HSE06 gives TaNb2Mn3 in P4/mmm, no. 123 a softest optical mode frequency at q = 0 (negative if unstable) of 103.0 cm-1.